Simulation summary

SrH<sub>2</sub>S<sub>2</sub> (P-3m1, No. 164) by HSE06 => calculated energy gap 4.53 eV
LiZrPdAl intermetallic (F-43m, No. 216) by PBEsol (remark: doubtful) => low-frequency dielectric constant 28.9
Ti<sub>4</sub>IrAg intermetallic (P4/mmm, No. 123), at 8 GPa by PBEsol => average volume per atom 15.1 A^3/atom
MgAuAl<sub>4</sub> intermetallic (C2/m, No. 12) by HSE06 => bulk modulus B<sub>0</sub> 82 GPa